DFT results

Task: estimate the transition-state theory on optB88-vdW//r2SCAN+rVV10 (no better than guessing on published processes) result for the initial uptake of (cyclopentadienyl)trimethoxohafnium with no inhibitor on clean TiN(100) vs. a-SiO<sub>2</sub> with 4.1 OH/nm² (10 Pa precursor partial pressure) (remark: r2SCAN+rVV10 missed its lab check on sticking probabilities; first steps on ideal surfaces, not a film's selectivity; one patch of a glass that a learned potential made; the slab has a lower form; this approach missed its lab check on selectivity; uptake on TiN(100) may be too high).
Answer: log10 of the uptake rate on TiN(100) over that on SiO<sub>2</sub> at 150 °C 0.0, log10 of the uptake rate on TiN(100) over that on SiO<sub>2</sub> at 250 °C 0.0 and log10 of the uptake rate on TiN(100) over that on SiO<sub>2</sub> at 350 °C 0.1